{"formula": "bare Ru(0001)", "case": "Hf(NO3)4 adsorbed on a full inhibitor layer of acetic acid (bound by AcOH → C2H3O2* + ½ H2; 7.6 per nm²), 1.57 nm² cell", "xc": "r²SCAN+rVV10", "remark": "the adsorbed precursor is ionized, so this holds only at about one per cell", "shortest distance from the molecule's O to an inhibitor's H [Å]": 2.40, "height of the precursor's Hf above the undisturbed layer's top heavy atom [Å]": 4.1, "net Bader charge of the adsorbed molecule [e]": -0.44}
{"formula": "a-Al2O3 with a surface OH coverage of 7.2 per nm²", "case": "Mo(CO)6 adsorbed on a full inhibitor layer of (dimethylamino)dimethyl(octyl)silane (bound by SiMe2(nOct)(NMe2) + H* → SiC10H23* + C2H7N; 2.7 per nm²), less one molecule per cell,, surface cell area 1.11 nm²", "xc": "r²SCAN+rVV10", "remark": "one patch of a glass that a learned potential made; the slab has a lower form", "shortest distance from the molecule's O to an inhibitor's H [Å]": 2.51, "height of the precursor's Mo above the undisturbed layer's top heavy atom [Å]": 1.1, "net Bader charge of the adsorbed molecule [e]": -0.03}
{"formula": "clean W(110) surface", "case": "Hf(NO3)4 adsorbed on a full inhibitor layer of acetic acid (bound by AcOH → C2H3O2* + ½ H2; 7.4 per nm²), less one molecule per cell,, surface cell area 1.48 nm²", "xc": "r²SCAN+rVV10", "remark": "the adsorbed precursor is ionized, so this holds only at about one per cell", "shortest distance from the molecule's O to an inhibitor's H [Å]": 2.48, "height of the precursor's Hf above the undisturbed layer's top heavy atom [Å]": 3.9, "net Bader charge of the adsorbed molecule [e]": -0.56}
{"formula": "amorphous Si3N4 with 4.3×10¹⁴ cm⁻² NH2 and 4.3×10¹⁴ cm⁻² NH", "case": "Mo(CO)6 adsorbed on a full inhibitor layer of benzenethiol (bound by PhSH + NH2* → C6H5S* + NH3; 3.4 per nm²), surface cell area 1.16 nm²", "xc": "r²SCAN+rVV10", "remark": "one patch of a glass that a learned potential made; the slab has a lower form", "shortest distance from the molecule's O to an inhibitor's H [Å]": 2.48, "height of the precursor's Mo above the undisturbed layer's top heavy atom [Å]": 2.1, "net Bader charge of the adsorbed molecule [e]": -0.03}